Calculated properties

With HSE06, we obtain for MnIn (space group P6/mmm) a lowest optical phonon at the zone centre (negative if imaginary) of 51.03 cm⁻¹.
Calculations on Ta3Ru (space group No. 123) with HSE06 yield a lowest optical phonon at the zone centre (negative if imaginary) of 121.5 cm⁻¹.
With SevenNet-l3i5 (machine-learned potential), we obtain for Y3SiC (space group No. 221) (in the Sc3SiC lattice) a lowest optical phonon at the zone centre (negative if imaginary) of 98.91 cm⁻¹.
With HSE06, we obtain for Sb3AlN3P (space group No. 156) a lowest optical phonon at the zone centre (negative if imaginary) of 44.40 cm⁻¹.
With PET-OMat-S (machine-learned potential), we obtain for L21 NbRu2Al a lowest optical phonon at the zone centre (negative if imaginary) of 196.9 cm⁻¹.
Calculations on Sc6YBiO12 (space group No. 148) with HSE06 yield a lowest optical phonon at the zone centre (negative if imaginary) of 36.56 cm⁻¹.
Calculations on inverse perovskite Sr3SnO (under biaxial strain of +2.4% in the (001) plane, other dimensions fixed) with MACE-MPA-0 (machine-learned potential) yield a lowest optical phonon at the zone centre (negative if imaginary) of 65.05 cm⁻¹.
Calculations on Ga3AlN2P2 (space group No. 35) with HSE06 yield a lowest optical phonon at the zone centre (negative if imaginary) of 130.5 cm⁻¹.